First-principles data

formula	symmetry	case	method	vacuum work function [eV]
Sn4Te5	P-3m1	(10-10) surface, ending in SnTe2 over SnTe2	r2SCAN+rVV10	4.8
Zn2YbAs2	P-3m1	(10-10)-oriented surface, outermost layer Yb, subsurface ZnAs	DFT-r2SCAN	3.0